formula  space group  system  functional  remark  result
nickel monoaluminide (NiAl)  Pm-3m  migration of the aluminum vacancy, host-atom diffusion  optB86b-vdW on r2SCAN geometries  not checked against measurements; an upper bound; activation energies built on it missed their lab check  migration barrier (in all three dimensions) 1.77 eV
PtAl2  Fm-3m  Al on Pt's site paired with one Pt vacancy  RPBE  the same calculation in r2SCAN missed its lab check on diffusion in compounds; a lower path may exist  migration barrier 2.09 eV; activation energy of diffusion, formation plus migration (stoichiometric crystal at 300 °C) 4.86 eV
bixbyite indium oxide  -  indium-vacancy-assisted migration of indium-site zirconium, path: the lowest for long-range travel, charge -2  HSE06  not checked against measurements  migration barrier 2.83 eV
Al adatom on Al/Ni-terminated D513 Ni2Al3(11-20)  -  bulk-truncated surface  PBEsol  the same calculation in r2SCAN missed its lab check on pure metals' adatoms; its lowest form is Al on Ni's site plus Ni adatom; this ideal face wouldn't be stable in equilibrium  migration barrier (along [001]) 0.47 eV; migration barrier counted from the lowest metastable state on its path (along [001]) 0.45 eV; migration barrier (across [001]) 1.12 eV; migration barrier counted from the lowest metastable state on its path (across [001]) 1.09 eV
Lu vacancy on the Lu-terminated (010) surface of CrB-type LuSi  -  bulk-terminated, minimum-surface-energy termination  RPBE  the same calculation in r2SCAN missed its lab check on pure metals' adatoms; uses lower magnetic states in which it wasn't relaxed; this ideal face wouldn't be stable in equilibrium  migration barrier (along [001]) 2.57 eV; activation energy of diffusion, formation plus migration (along [001], stoichiometric crystal at 300 °C) 2.90 eV; migration barrier (across [001]) 2.72 eV; activation energy of diffusion, formation plus migration (across [001], stoichiometric crystal at 300 °C) 3.05 eV
RuTi  Pm-3m  Al migration by the vacancy mechanism, on Ru's site, paired with a vacancy of Ru  PBEsol on r2SCAN geometries  not checked against measurements; a structure wasn't relaxed in its final electronic state; an upper bound; activation energies built on it missed their lab check  migration barrier (in all three dimensions) 4.20 eV; top of the highest hop in which the guest moves (above the lowest guest-vacancy pair) 2.41 eV
wurtzite aluminum nitride  P6_3mc  aluminum-vacancy-assisted migration of aluminum-site zinc, path: the lowest for long-range travel within one plane, charge -4  r2SCAN  the pair may not be bound; not checked against measurements  migration barrier 2.38 eV
ferroelectric orthorhombic hafnium oxide  -  In_i diffusion, path: the lowest for long-range travel along one line, charge +1  HSE06  not checked against measurements  migration barrier 1.42 eV
V_Ru on the Al/Ru-terminated (110) surface of Os2Al3-type Ru2Al3  -  bulk-truncated surface  RPBE  the same calculation in r2SCAN missed its lab check on pure metals' adatoms; this ideal face wouldn't be stable in equilibrium; uses lower magnetic states in which it wasn't relaxed  migration barrier (along [-110]) 1.70 eV; activation energy of diffusion, formation plus migration (along [-110], stoichiometric crystal at 300 °C) 2.18 eV
diffusion of the Co self-interstitial along the coincidence interface of B20 CoSi(001) with Ti-terminated TiN(111)  -  periodic interface cell with 6:15 surface cells, 0° between the lattices, TiN strain 1.5% × -2.4%  PBEsol  the same calculation in r2SCAN missed its lab check; an idealized interface; the defect's lowest form includes an antisite, and might come apart; not relaxed in its magnetic state; the interface was relaxed in a higher electronic state  migration barrier (along [100]) 1.78 eV; migration barrier (along [010]) 1.78 eV; migration barrier in the easiest direction minus the bulk's 0.49 eV; migration barrier in the easiest direction minus the bulk's, plus the segregation energy -2.80 eV
alpha-Ti  P63/mmc  W migration by the vacancy mechanism, path: the lowest for long-range travel within one plane, on Ti's site, paired with a vacancy of Ti  RPBE  -  migration barrier 0.58 eV
silicon-I  -  Zr_i diffusion, path: the lowest for long-range travel, charge +1  PBEsol  a change of spin could lower the barrier  migration barrier 2.51 eV